Computed values

## atomic O on the mixed N/Ti-terminated TiN(100) surface
rev-vdW-DF2 results
shortest O-Ti distance (adsorbate O, surface Ti): 1.65 angstrom